First-principles data

clean Cu(111), reaction CoCp(CO)2 → Co(C5H5)(CO)* + CO* (CoCp(CO)2 = dicarbonyl(cyclopentadienyl)cobalt) at a full inhibitor layer of butanethiol (bound by BuSH → C4H9S* + ½ H2; 6.1 per nm²), 1.48 nm² cell, gas at 10 Pa
functional: transition-state theory on rev-vdW-DF2//r2SCAN+rVV10
remark: not checked against measurements; from a constrained structure, not a true saddle; the final products' energy is unknown; the inhibitors move aside, over an unknown barrier; the top may be a constrained point on the way into the layer; with estimated vibrations
log10 of the net rate per site in s⁻¹, ignoring competing reactions (150 °C): -63.3
log10 of the net rate per site in s⁻¹, ignoring competing reactions (250 °C): -51.3
log10 of the net rate per site in s⁻¹, ignoring competing reactions (350 °C): -43.2